[r2SCAN-L] Co3NiCu2 in P4mm: N(E) within ~0.2 eV of E_F = 0.881 states/eV per atom, near-E_F spin polarization = -65.28 %, largest on-site spin moment = 1.750 μB
[MS-B86bl] YLuSi2 in Amm2: N(E) within ~0.2 eV of E_F = 0.475 states/eV per atom, ⟨v_F⟩ = 4.864 10⁵ m/s
[SOGGA11] Sc6ZrNb in Pmm2: N(E) within ~0.2 eV of E_F = 1.440 states/eV per atom
[AM05] BaCa2Sn in Cmcm, (001)-plane biaxial strain: +1.6%, cell clamped out of plane: N(E) within ~0.2 eV of E_F = 0.585 states/eV per atom, E_strain = 3.540 meV/atom, mean in-plane stress (negative in compression) = 0.915 GPa
[BLYP] Ti2Rh in I4/mmm, [001] axis strained uniaxially by -1.5%: N(E) within ~0.2 eV of E_F = 0.534 states/eV per atom, ⟨v_F⟩ = 3.822 10⁵ m/s
[HSE06 hybrid DFT] TaZrAl4 in F-43m, at the lattice parameters of HfZrAl4: N(E) within ~0.2 eV of E_F = 0.334 states/eV per atom
[DFT-LDA] Mn5Co in P-62m: N(E) within ~0.2 eV of E_F = 1.210 states/eV per atom
[r2SCAN meta-GGA] Mo4Ru3Al in Pmmm, at the lattice parameters of Ti4Ru3Al: N(E) within ~0.2 eV of E_F = 1.334 states/eV per atom
[r2SCAN+SOC] Hf2ZnAl in Pmmm: N(E) within ~0.2 eV of E_F = 0.655 states/eV per atom, ⟨v_F⟩ = 3.485 10⁵ m/s
[DFT-LDA] Na2CuSbS4 in Amm2, (001) in-plane biaxial strain of +3% (remark: doubtful): N(E) within ~0.2 eV of E_F = 0.747 states/eV per atom
[vdW-DF2] ZnSe in I4/mmm: N(E) within ~0.2 eV of E_F = 0.209 states/eV per atom, ⟨v_F⟩ = 2.986 10⁵ m/s
[HISS] InGa2BSb4 in R3m, at 4 GPa: N(E) within ~0.2 eV of E_F = 0.026 states/eV per atom
[r2SCAN-L] AgSnBi2Te4 in P2/m, at 8 GPa: N(E) within ~0.2 eV of E_F = 0.376 states/eV per atom
[r2SCAN meta-GGA] Ca2WInO6 in Fm-3m, at the lattice parameters of Ba2WInO6 (remark: doubtful: the average over energy may be far from the value at the Fermi level itself, and can even change the other way): N(E) within ~0.2 eV of E_F = 0.755 states/eV per atom
[HSE06 hybrid DFT] B27-titanium monoboride: N(E) within ~0.2 eV of E_F = 0.336 states/eV per atom, polycrystalline shear modulus in the Voigt-Reuss-Hill approximation = 217.9 GPa, VRH Young's modulus = 496.1 GPa, Poisson's ratio (Voigt–Reuss–Hill average) = 0.138, longitudinal sound speed in the polycrystalline material = 10.55 km s⁻¹, aggregate shear-wave velocity V_S = 6.836 km s⁻¹; vs measured: Young's modulus = 371 GPa
[HSE06 hybrid DFT] Mg2ZrAu in I4/mmm: N(E) within ~0.2 eV of E_F = 0.326 states/eV per atom